A Ti$_{\mathrm{Sn}}^{0}$ center in Zr$_2$TiSn (P4/mmm, #123) (32-atom cell, from the pure elements) was studied in r2SCAN+SOC, where its ΔE$_f$ equals 1.5 eV.
Within r2SCAN+rVV10, an O$_{\mathrm{i}}^{0}$ center in Ru$_3$PtNi$_3$Ge$_4$ (P3m1, #156) (33-atom cell, from the pure elements) (remark: doubtful: a reported test of magnetic order or of stability may not show what is said of it) is found to have a ΔE$_f$ of -1.8 eV.
Within DFT (LDA), a V$_{\mathrm{Sc}}^{0}$ center in Y$_5$ScAl$_4$ (P4/mmm, #123) (40-atom cell, from the pure elements) (remark: doubtful: it includes the strain energy of another functional's geometry) is found to have a ΔE$_f$ of 1.9 eV.
Within DFT-r2SCAN, a V$_{\mathrm{Ga}}^{0}$ center (4-fold site) in La$_2$Rh$_4$ZnGa$_3$ (P$\bar{4}$m2, #115) (30-atom cell, from the pure elements) (remark: doubtful: the cell's symmetry or starting geometry may have kept it from a lower structure) is found to have a ΔE$_f$ of 2.3 eV.
Within optPBE-vdW, a Ti$_{\mathrm{Sb}}^{0}$ center in Ti$_{10}$NiSnSb$_4$ (C2, #5) (32-atom cell, from the pure elements) (remark: doubtful: it includes the strain energy of another functional's geometry) is found to have a ΔE$_f$ of 1.8 eV.
A neutral Hf-on-Nb antisite in HfNb2IrO8 (Cmmm) (24-atom cell, from the pure elements) was studied in optB88-vdW (remark: doubtful: it includes the strain energy of another functional's geometry), where its ΔE$_f$ equals -2.3 eV.
Within DFT-HSE06, a V$_{\mathrm{O}}^{0}$ center (4-fold site) in RuCu$_2$O$_5$ (C2/m, #12) (32-atom cell, from the pure elements) (remark: doubtful: it includes the strain energy of another functional's geometry) is found to have a ΔE$_f$ of 1.5 eV.
A neutral Pd vacancy (site 1 of 3) in SrPd4Si (Pmma) (24-atom cell, from the pure elements) was studied in DFT-r2SCAN, where its ΔE$_f$ equals 1.6 eV.
A V$_{\mathrm{Se}}^{0}$ center (next to 2 Cr and 1 Se) in CrAuSe$_4$ (P2/m, #10) (24-atom cell, from the pure elements) was studied in DFT-r2SCAN, where its ΔE$_f$ equals 1.3 eV.
Within r2SCAN+rVV10, a V$_{\mathrm{Se}}^{0}$ center (next to 2 Ti and 1 Zr) in Zr$_2$TiSn$_2$Se$_{10}$ (C2/m, #12) (30-atom cell, from the pure elements) (remark: doubtful: it includes the strain energy of another functional's geometry) is found to have a ΔE$_f$ of 2.6 eV.
Within DFT-HSE06, a V$_{\mathrm{Bi}}^{0}$ center in Hf$_3$Zr$_3$GaBi$_2$ (P$\bar{6}$2m, #189) (27-atom cell, from the pure elements) (remark: doubtful: it includes the strain energy of another functional's geometry) is found to have a ΔE$_f$ of 4.3 eV.
Within PET-OMAD-S (machine-learned potential), a Cu$_{\mathrm{Ag}}^{0}$ center (site 2 of 2) in Au$_{12}$Ag$_3$Cu (P4/mmm, #123) (32-atom cell, from the pure elements) is found to have a ΔE$_f$ of 0.1 eV.
A V$_{\mathrm{Al}}^{0}$ center (next to 5 As) in GaAl$_5$N$_3$As$_3$ (P1, #1) (24-atom cell, from the pure elements) was studied in DFT-r2SCAN, where its ΔE$_f$ equals 0.5 eV.
Within PET-OMAD-S (machine-learned potential), a Pt$_{\mathrm{i}}^{0}$ center in Pt$_7$PdGe$_2$Si$_6$ (Pm, #6) (32-atom cell, from the pure elements) is found to have a ΔE$_f$ of 1.4 eV.
Within PET-OMat-S (machine-learned potential), an In$_{\mathrm{As}}^{0}$ center (next to 4 Ga) in In$_4$Ga$_2$P$_3$As$_3$ (P$\bar{4}$m2, #115) (24-atom cell, from the pure elements) is found to have a ΔE$_f$ of 2.1 eV.
A neutral Sn-on-Si antisite in Zr5Sn3Si (P63/mcm) (36-atom cell, from the pure elements) was studied in DFT (LDA) (remark: doubtful: it includes the strain energy of another functional's geometry), where its ΔE$_f$ equals 1.0 eV.